{"compound": "D019 ZrNi3", "system": "Ni_Zr + Zr_Ni antisite pair, charge: 0", "method": "DFT (r2SCAN)", "formation energy of a close antisite pair [eV]": 3.64}
{"compound": "CdZn2O3", "space_group": "Cc", "system": "(33-1) surface, ending in O over CdZn2O", "method": "DFT (r2SCAN)", "mean surface excess energy per unit area [J m⁻²]": 1.05, "mean direction-averaged surface stress (tensile positive) [N/m]": -0.8}
{"compound": "HgAl2Te4", "space_group": "I-4", "system": "(100) surface, ending in Te over half a plane of Te and HgAl2", "method": "r²SCAN+rVV10", "height of occupied surface states above the valence-band maximum (VBM) [eV]": 0.39, "average surface stress (f_xx + f_yy)/2 (positive in tension) [N/m]": 0.0}
{"compound": "BeCN2", "space_group": "I-42d", "system": "O incorporated on the N sublattice (ON)", "method": "DD-RSH-CAM", "(1+/1−) charge transition level above the VBM [eV]": 3.87, "(1+/1−) charge transition level below the CBM [eV]": 3.38}
{"compound": "Pd5InSe (palladium indium selenide)", "space_group": "P4/mmm", "system": "(101) surface, terminated by half a plane of Pd, with Pd and Pd beneath", "method": "DFT (r2SCAN)", "average surface stress (f_xx + f_yy)/2 (positive in tension) [N/m]": 1.3}
{"compound": "sulvanite-type Cu3TaS4", "system": "Ta-on-Cu antisite defect (TaCu)", "method": "r²SCAN with HSE06 band edges", "no. of unpaired electrons for defect charge +2": 0.00, "no. of unpaired electrons for defect charge +1": 1, "no. of unpaired electrons for defect charge 0": 0.00, "no. of unpaired electrons for defect charge -1": 1}
{"compound": "Y5GaS9 (yttrium gallium sulfide)", "space_group": "P-1", "system": "(001) surface, S-terminated, with S and Y beneath, from the bulk band edges", "method": "hybrid DFT (HSE06)", "IP [eV]": 6.3}
{"compound": "Sr6Nb7O21 (strontium niobium oxide)", "space_group": "R-3", "system": "(10-11) surface, NbO2-terminated, with SrO, NbO2, SrO, NbO2 and SrO beneath", "method": "DFT (r2SCAN)", "vacuum work function [eV]": 2.7}
{"compound": "ordered CdTe0.5Se0.5", "space_group": "P-4m2", "system": "Te interstitial (Te_i)", "method": "r²SCAN+rVV10 with HSE06 band edges", "(2+/1+) charge transition level above the VBM [eV]": 0.04, "(2+/1+) charge transition level below the CBM [eV]": 1.32, "(1+/0) charge transition level above the VBM [eV]": 0.31, "(1+/0) charge transition level below the CBM [eV]": 1.04}
{"compound": "SnV4O12 (tin vanadium oxide)", "space_group": "C2", "system": "(001) surface, O-terminated, with half a plane of V and O beneath, from the bulk band edges", "method": "DFT (r2SCAN)", "IP [eV]": 9.0}
{"compound": "MgCdSn2As4 (magnesium cadmium tin arsenide)", "space_group": "I-4", "system": "C incorporated on the As sublattice (CAs), under the most favorable growth conditions for the defect", "method": "r²SCAN+rVV10 with HSE06 band edges", "defect formation energy with E_F halfway between the VBM and CBM [eV]": 2.89}
{"compound": "KAgO (potassium silver oxide)", "space_group": "I4/mmm", "system": "O interstitial (O_i)", "method": "r²SCAN with HSE06 band edges", "no. of unpaired electrons for defect charge +1": 1, "no. of unpaired electrons for defect charge -1": 1}
{"compound": "CuAlBr4 (copper aluminum bromide)", "space_group": "P-42c", "system": "Cu interstitial (Cu_i), in equilibrium with the host's decomposition products", "method": "r²SCAN+rVV10 with HSE06 band edges", "formation energy E_f of the defect with charge +1 for a Fermi level at the top of the valence band [eV]": -0.24, "formation energy E_f of the defect with charge 0 for a Fermi level at the top of the valence band [eV]": 2.56, "formation energy E_f of the defect with charge -1 for a Fermi level at the top of the valence band [eV]": 5.05}
{"compound": "HfZrO4", "space_group": "P-1", "system": "interstitial O, in the growth that favours it most", "method": "r²SCAN with HSE06 band edges", "defect formation energy with E_F halfway between the VBM and CBM [eV]": 2.06}
{"compound": "π-phase Mg3FeAl9Si5(10-11) slab", "system": "Al-terminated, with MgSi beneath", "method": "DFT (r2SCAN)", "vacuum work function [eV]": 4.3}
{"compound": "zinc-blende InP", "space_group": "F-43m", "system": "O on P's site next to interstitial H", "method": "DFT (r2SCAN)", "remark": "O_P–H_i(0) has rearranged away from the named sites", "metastable (1+/0) charge transition level above the VBM [eV]": 0.51}
{"compound": "Cr2GaC (chromium gallium carbide)", "space_group": "P6_3/mmc", "method": "DFT (r2SCAN)", "enthalpy of formation [eV per atom]": -0.1}
{"compound": "CaVO3", "space_group": "P-1", "system": "(010) surface, ending in O over Ca", "method": "r²SCAN+U", "lowest empty surface level below the bottom of the conduction band [eV]": 0.18, "average surface stress (f_xx + f_yy)/2 (positive in tension) [N/m]": 1.3}
{"compound": "SrZr(PO4)2(010) slab", "space_group": "P-1", "system": "Sr-terminated, with O beneath, from the bulk band edges", "method": "hybrid DFT (HSE06)", "CBM depth below vacuum [eV]": 0.1}
{"compound": "BiScTe3", "space_group": "R3m", "system": "Pb on Bi's site, in the growth that favours it most", "method": "r²SCAN+rVV10 with HSE06 band edges", "defect formation energy with E_F halfway between the VBM and CBM [eV]": -0.43}
{"compound": "Bi2O2(TeO3)", "space_group": "Aem2", "system": "Bi vacancy, site 4c at 0.38 0.25 0.48", "method": "r²SCAN+rVV10 with HSE06 band edges", "remark": "further charges may be stable", "no. of unpaired electrons for defect charge +2": 1, "no. of unpaired electrons for defect charge +1": 2, "no. of unpaired electrons for defect charge -1": 0.00, "no. of unpaired electrons for defect charge -3": 0.00}
{"compound": "calciotantite (CaTa4O11)", "system": "(10-10) surface, terminated by 2 O, with 2 O and 2 Ta beneath, from the bulk band edges", "method": "hybrid DFT (HSE06)", "IP [eV]": 7.9}
{"compound": "ordered TiTe1.5S0.5", "space_group": "Pm", "method": "r²SCAN+rVV10", "layer strain upon isolation from the bulk [%]": -0.3, "interlayer spacing in the crystal [angstrom]": 6.60, "shortest interatomic distance between layers [angstrom]": 3.81}
{"compound": "Mn5GaSe8 (manganese gallium selenide)", "space_group": "F-43m", "system": "(111) surface, terminated by half a plane of Se, with Ga beneath", "method": "DFT (r2SCAN)", "vacuum work function [eV]": 5.3}
{"compound": "CoNi4", "space_group": "R-3m", "system": "(10-11) surface, ending in Ni over Ni and Co", "method": "DFT (r2SCAN)", "surface formation energy [J m⁻²]": 2.6}
{"compound": "zinc-blende MgS(210) slab", "system": "terminated by half a plane of Mg, with S beneath, from the bulk band edges", "method": "DFT (r2SCAN)", "CBM depth below vacuum [eV]": 2.6}
{"compound": "2H-BaNiO3", "space_group": "P63/mmc", "system": "Co on Ni's site", "method": "r²SCAN with HSE06 band edges", "zero-phonon transition energy for electron capture by the q = +1 defect [eV]": 1.93, "relaxation energy for electron capture in charge state +1 [eV]": 0.54, "average vibrational quantum for electron capture by a centre of charge +1 [meV]": 49, "lower bound on the HR factor for electron capture at charge +1": 10.9, "classical CC-diagram barrier to nonradiative electron trapping by a defect of charge +1 [eV]": 0.90, "PL peak position for radiative electron capture by the +1 charge state [eV]": 1.39}
{"compound": "La2O2(CN2)", "space_group": "P-3m1", "system": "(10-10) surface, terminated by half a plane of CN2, with LaO beneath", "method": "DFT (r2SCAN)", "surface formation energy [J m⁻²]": 0.9}
{"compound": "ringwoodite (Mg2SiO4)", "system": "(100) surface, terminated by half a plane of Mg2O4, with Si, Mg2O4 and Si beneath", "method": "DFT (r2SCAN)", "O surface-atom displacement along the outward normal, referenced to the slab center [angstrom]": 0.17, "Mg surface-atom displacement along the outward normal, referenced to the slab center [angstrom]": -0.51}
{"compound": "TiS3 (titanium sulfide)", "space_group": "P2_1/m", "system": "S_Ti + Ti_S antisite pair, charge: 0", "method": "r²SCAN+rVV10", "remark": "ends as another defect, in which an exchanged atom lies far from the site that it was given", "formation energy of a close antisite pair [eV]": 4.62}
{"compound": "BaGe3", "space_group": "P63/mmc", "system": "(10-10) surface, ending in Ba over Ge", "method": "DFT (r2SCAN)", "vacuum work function [eV]": 2.1}
{"compound": "BaZn2(AsO4)2", "space_group": "P2_1/c", "system": "F incorporated on the O sublattice (FO), Wyckoff 4e, x = 0.44, y = 0.64, z = 0.62", "method": "r²SCAN with HSE06 band edges", "(1+/1−) charge transition level above the VBM [eV]": 3.23, "(1+/1−) charge transition level below the CBM [eV]": 1.96}